- Th3V2N6 (I4/mmm): r²SCAN formation energy from the elements -1.65 eV/atom
- LiScSe2 (R-3m): r2SCAN+rVV10 static εr 19.4
- Rb2SbSe3Tl (P213): r2SCAN+rVV10 formation energy from the elements -0.89 eV/atom
- ilmenite-type CaPbO3 (R-3): r²SCAN magnetic moment per atom 0.00 Bohr magnetons per atom